r²SCAN gives Sc4IrPt5 (C2/m) an unscreened Drude plasma frequency ħω_p of 4.07 eV, a minimum unscreened ħω_p over polarizations of 3.40 eV, an energy of the lowest plasmon mode of 12.63 eV, a plasmonic quality factor −ε<sub>1</sub>/ε<sub>2</sub> at 633 nm of 0.21, a solar energy absorption of an opaque layer of 40 % and a daylight transmittance of a 10 nm film of 27 %.
r²SCAN predicts that Sc<sub>3</sub>Pd<sub>2</sub>Ga<sub>3</sub> (P-62m) has an unscreened Drude plasma frequency ħω_p of 4.15 eV, a minimum unscreened ħω_p over polarizations of 3.06 eV, an energy of the lowest plasmon mode of 13.29 eV, a plasmonic quality factor −ε<sub>1</sub>/ε<sub>2</sub> at 633 nm of 0.32, a solar energy absorption of an opaque layer of 37 % and a daylight transmittance of a 10 nm film of 27 %.
r²SCAN predicts that Sc<sub>6</sub>ZnBi<sub>2</sub> (P-62m) has an unscreened Drude plasma frequency ħω_p of 1.55 eV, a minimum unscreened ħω_p over polarizations of 1.30 eV, an energy of the lowest plasmon mode of 13.82 eV, a solar energy absorption of an opaque layer of 53 %, a daylight transmittance of a 10 nm film of 37 % and a hyperbolic window width of 0.00 eV.
r²SCAN+rVV10 predicts that Ca<sub>4</sub>Rh<sub>2</sub>CuZn (P-6m2) has an unscreened Drude plasma frequency ħω_p of 3.40 eV, a minimum unscreened ħω_p over polarizations of 3.25 eV, an energy of the lowest plasmon mode of 8.92 eV, a plasmonic quality factor −ε<sub>1</sub>/ε<sub>2</sub> at 633 nm of 0.23, a solar energy absorption of an opaque layer of 43 % and a daylight transmittance of a 10 nm film of 37 %.
r²SCAN gives CuAu7Ga2Sb2 (I4/mmm) an unscreened Drude plasma frequency ħω_p of 5.85 eV, a minimum unscreened ħω_p over polarizations of 3.03 eV, a plasmonic quality factor −ε<sub>1</sub>/ε<sub>2</sub> at 633 nm of 1.2, a solar energy absorption of an opaque layer of 22 %, a daylight transmittance of a 10 nm film of 26 % and a hyperbolic window width of 0.00 eV.
r²SCAN predicts that Ti<sub>3</sub>BTe (P2<sub>1</sub>/m) has an unscreened Drude plasma frequency ħω_p of 2.75 eV, a minimum unscreened ħω_p over polarizations of 2.27 eV, an energy of the lowest plasmon mode of 19.30 eV, a solar energy absorption of an opaque layer of 46 %, a daylight transmittance of a 10 nm film of 25 % and a hyperbolic window width of 0.00 eV.
r²SCAN predicts that SrAuGa2Ge (Imm2) has an unscreened Drude plasma frequency ħω_p of 4.91 eV, a minimum unscreened ħω_p over polarizations of 4.16 eV, an energy of the lowest plasmon mode of 12.60 eV, a plasmonic quality factor −ε<sub>1</sub>/ε<sub>2</sub> at 633 nm of 0.54, a solar energy absorption of an opaque layer of 35 % and a daylight transmittance of a 10 nm film of 35 %.
r²SCAN predicts that IrPdZn<sub>5</sub> (P4/mmm) has an unscreened Drude plasma frequency ħω_p of 7.00 eV, a minimum unscreened ħω_p over polarizations of 6.35 eV, an energy of the lowest plasmon mode of 13.46 eV, a plasmonic quality factor −ε<sub>1</sub>/ε<sub>2</sub> at 633 nm of 0.76, a solar energy absorption of an opaque layer of 30 % and a daylight transmittance of a 10 nm film of 33 %.